Calculated properties

SnGe$_{2}$SiO$_{8}$ (space group Pmmm, orthorhombic) was studied in rigid-ion Morse (force field) (remark: without LO-TO splitting), where its highest Γ-point phonon frequency equals 972 cm⁻¹. NiIrSi (space group F$\bar{4}$3m, cubic) was studied in GGA-PBE, where its DOS within ~0.2 eV of E$_{F}$ equals 0.879 states/eV per atom and its ⟨v$_{F}$⟩ equals 3.429 10⁵ m/s. Ni$_{3}$PdCo$_{2}$Fe$_{2}$ (space group Pmm2, orthorhombic) ((001) in-plane biaxial strain of +3%) was studied in EAM (force field), where its cell volume per atom equals 11.8 Å³ per atom. Tl$_{2}$As$_{2}$SnS$_{6}$ (space group P$\bar{3}$, trigonal) ((0001) in-plane biaxial strain of +1.2%) was studied in r²SCAN, where its m$_{e}$* equals 0.40 m_e. Within LDA, ordered Al$_{0.5}$Ga$_{0.5}$N (space group C2/m, monoclinic) is found to have a formation energy of -0.77 eV/atom. Within LDA, Ge$_{2}$Al$_{2}$O$_{5}$ (space group P$\bar{3}$m1, trigonal) (using the Ge$_{2}$Ga$_{2}$O$_{5}$ cell parameters) is found to have a m$_{e}$* of 0.74 m_e. ε-CoSi ((001) in-plane biaxial strain of -4.5%) was studied in GGA-PBEsol, where its theoretical density equals 7.200 g/cc, its mean nearest-neighbor separation equals 2.224 Å, its shortest Si–neighbor distance in the first coordination shell equals 2.224 Å, its first-shell Si bond distance (max.) equals 2.757 Å and its strain perpendicular to the (001) plane equals 4.309 %. In the lab, unstrained CoSi (cubic, P213) shows a density of 6.6 g/cm³. YNaAsBr (space group R3m, rhombohedral) ((0001) in-plane biaxial strain of -2%) was studied in LDA (remark: without LO-TO splitting), where its highest Γ-point phonon frequency equals 221 cm⁻¹. Within GGA-PBEsol, anti-CdCl2-type Cs$_{2}$O ((0001) in-plane biaxial strain of -1%) is found to have a strain perpendicular to the (0001) plane of 1.168 %. SnGeBi$_{2}$Te$_{5}$ (space group P1, triclinic) (P1 atomic arrangement with 44% mixed pairs) was studied in GGA-PBEsol, where its theoretical density equals 7.152 g/cc, its mean nearest-neighbor separation equals 2.947 Å, its a-axis lattice constant equals 7.496 Å, its lattice parameter b equals 7.555 Å and its c lattice constant equals 11.49 Å. Within GGA-PBEsol, TaSi$_{2}$ (space group I4/mmm, tetragonal) is found to have a min. optical phonon freq. at Γ (imag. as negative) of 269.6 cm⁻¹. Within HSEsol, ZnCoPb$_{2}$S$_{4}$ (space group P4/mmm, tetragonal) (pressure: 3 GPa) is found to have a calculated band gap E$_{g}$ of 0.00 eV.